formula & space group & case & theory & remark & result \\
\hline
Ba$_{3}$SrRh$_{2}$H$_{10}$ & Pmm2, No. 25 & - & PET-OMat-S (machine-learned potential) & - & G$_{H}$ 18.20 GPa; Young's modulus E in the Hill approximation 46.55 GPa; Γ-point frequency of the computational cell's topmost phonon branch 1745 cm⁻¹; formation energy referenced to the I4mm phases of Sr$_{2}$RhH$_{5}$ and Ba$_{2}$RhH$_{5}$ 7.227 meV atom⁻¹; Poisson's ratio (Hill) 0.279; polycrystalline longitudinal elastic wave velocity v$_{l}$ 3.568 km/s \\
Si2GeSn & Fmm2 & (010) surface, 19.4 Å film, hydrogen-capped & PBEsol & - & E$_{surf}$ with the bulk solid and H$_{2}$ molecules as reference states 0.293 J/m² \\
SnGeSeTe & Cc & (010) surface, 12.6 Å film & HSE06 & doubtful: it includes the strain energy of another functional's geometry & E$_{surf}$ 0.2 J/m² \\
Ti$_{2}$MnRh$_{2}$AuAl$_{2}$ & P$\bar{4}$m2, No. 115 & - & PBEsol & - & density of states within about 0.4 eV of the Fermi energy 0.447 states/eV per atom \\
TiNbWAl(110) slab & P4mm, No. 99 & 4.6 Å film & rev-vdW-DF2 & - & computed bandgap energy 0.0 eV \\
Rb$_{2}$CaZn$_{2}$Se$_{4}$(010) slab & C2/m, No. 12 & 6.2 Å film & HISS & - & electron affinity (EA) 2.7 eV \\
VB$_{3}$(001) slab & C2/m, No. 12 & 11.0 Å film & LDA & - & computed bandgap energy 0.0 eV \\
TaFePt2 & I4/mmm & (100) surface, 3.8 Å film & HSE06 & doubtful: it includes the strain energy of another functional's geometry & E$_{surf}$ 2.6 J/m² \\
MgNi$_{2}$P$_{2}$ & I4/mmm, No. 139 & Pt$_{\mathrm{Ni}}$ defect, 1 in 10 & r2SCAN & - & a-axis length 3.860 Å; cell length c 8.998 Å; average of the 4 shortest interatomic distances from the doping site 2.400 Å; relative change in volume per atom 2.316 % \\
D019 Ti$_{3}$Sn(10$\bar{1}$0) slab & P6$_{3}$/mmc, No. 194 & 15.2 Å film & BEEF-vdW & doubtful: it includes the strain energy of another functional's geometry & E$_{surf}$ 1.6 J/m² \\
BaRhIrSn$_{2}$ & P4/nmm, No. 129 & neutral Ir$_{\mathrm{Rh}}$ defect, 30-atom cell & r2SCAN & - & mean radial displacement of the defect's first coordination shell (positive outward) 0.004 Å; maximum displacement of a host atom from its unrelaxed position 0.005 Å \\
β-plumbic oxide(100) slab & P4$_{2}$/mnm, No. 136 & 5.0 Å film & r2SCAN & - & ionisation energy 8.1 eV \\
WRu6Al5 & Cmmm & (010) surface, 6.3 Å film & WC & - & density of states within about 0.2 eV of the Fermi energy 0.736 states/eV per atom \\
MgZn6O7 & R3m & neutral Zn vacancy (site 3 of 6), 42-atom cell, from the pure elements & PBEsol+D3 & doubtful: it includes the strain energy of another functional's geometry & formation energy 6.4 eV \\
Cs2OsO2Cl4 & I4/mmm & (100) surface, 7.2 Å film & PBEsol & - & ionisation energy 5.8 eV \\
ScRhNi$_{4}$ & F$\bar{4}$3m, No. 216 & neutral V$_{\mathrm{Sc}}$ defect, 24-atom cell & r2SCAN & - & mean radial displacement of the defect's first coordination shell (positive outward) -0.032 Å; maximum displacement of a host atom from its unrelaxed position 0.057 Å \\
Cs3H2F & I4/mmm & (110) surface, 6.1 Å film & r2SCAN & - & E$_{surf}$ 0.1 J/m² \\
NbRh(001) slab & P2/m, No. 10 & 11.3 Å film & HSE03 & doubtful: it includes the strain energy of another functional's geometry & E$_{surf}$ 2.2 J/m² \\
Sr$_{2}$Cu$_{3}$Al$_{6}$ & - & thin (10$\bar{1}$0)-oriented layer, about 13 Å thick (on the ordered crystal's own axes) & MGGAC & - & work function φ 2.9 eV \\
fergusonite LaNbO4 & C2/c & Lu substituting for Nb, 1 in 4 & HSE06 & - & a-axis length 7.421 Å; cell length b 11.57 Å; cell length c 5.276 Å; average of the 4 shortest interatomic distances from the doping site 2.160 Å; relative change in volume per atom 1.915 % \\
YPt$_{2}$Ge(110) slab & Pnma, No. 62 & 7.6 Å film & r2SCAN+SOC & - & E$_{surf}$ 1.3 J/m² \\
CaNi2In2 & I4/mmm & - & SevenNet-l3i5 (machine-learned potential) & without LO-TO splitting & highest-frequency Γ mode without LO–TO splitting 252 cm⁻¹ \\
Ba6Sr5CaMg4 & C2/m & - & PBEsol & - & density of states within about 0.4 eV of the Fermi energy 1.274 states/eV per atom; formation energy referenced to the Immm phases of Ba$_{3}$Sr$_{3}$Mg$_{2}$ and Ba$_{3}$Ca$_{3}$Mg$_{2}$ 2.670 meV atom⁻¹ \\
GeCr$_{2}$VSeS$_{5}$ & P1, No. 1 & - & BEEF-vdW & - & net spin moment 0.7 μB/atom \\